crystal  symmetry  case  theory  remark  result
monoclinic HfO2  P21/c  C on O's site next to interstitial Li, charge -1, on the O site with 4 Hf at 2.14 to 2.25 Å  r2SCAN  such values missed their lab check  initial-state shift in O 1s core-electron binding energy (ΔCEBE) from its perfect-crystal value, for a single atom 2.2 Å from the defect center -0.02 eV; initial-state shift in O 1s core-electron binding energy (ΔCEBE) from its perfect-crystal value, for a single atom 2.3 Å from the defect center -0.20 eV; O 1s BE shift vs. the defect-free crystal in the initial-state approximation (single atom 2.6 Å from the defect centre, 3rd highest in value of 3 environments at this distance) -0.37 eV; initial-state O 1s core-level shift (ΔBE) from pristine bulk for one atom in the shell 2.6 Å from the defect center, ranked 2nd of the shell's 3 site classes by decreasing value -0.14 eV; O 1s binding energy shift from the defect-free crystal in the initial-state approximation, for one atom 2.6 Å from the defect centre (highest value of 3 site types at this distance) -0.04 eV; initial-state shift in O 1s core-electron binding energy (ΔCEBE) from its perfect-crystal value, for a single atom 2.7 Å from the defect center -0.30 eV
alpha-quartz silica  P3_221, no. 154  complex formed by an aluminum dopant on a silicon site and a sulfur dopant on an oxygen site, q = 0, S = 1/2, approximately C1 symmetry  PBEsol on HSE06 geometries  -  total net spin on aluminum atoms -0.01 electrons; total net spin on oxygen atoms 0.25 electrons; total net spin on sulfur atoms 0.74 electrons; total net spin on silicon atoms 0.01 electrons